We ran DFT (LDA) on cubic LuRu in Pm-3m, cubic and found that its net magnetic moment is 0.00 μB/atom.
We ran DFT-r2SCAN on YBe4Al8 in I4/mmm and found that its net magnetic moment is 0.00 μB/atom.
We ran r²SCAN+rVV10 on cubic PoTe in Fm-3m, cubic and found that its net magnetic moment is 0.00 μB/atom.
We ran r²SCAN+rVV10 on trigonal Sb3Te2S in P-3m1, trigonal and found that its net magnetic moment is 0.00 μB/atom.
We ran r²SCAN+D4 on orthorhombic LuHgSI in Pmmn, orthorhombic and found that its net magnetic moment is 0.00 μB/atom.
When Mo2N in I41/amd is calculated with DFT-r2SCAN, the net magnetic moment is 0.00 μB/atom.
When beta-Mg2P2O7 in C2/m is calculated with r²SCAN+rVV10, the net magnetic moment is 0.00 μB/atom.
When orthorhombic NaLiPd in Pnma, orthorhombic is calculated with DFT-r2SCAN, the net magnetic moment is 0.00 μB/atom.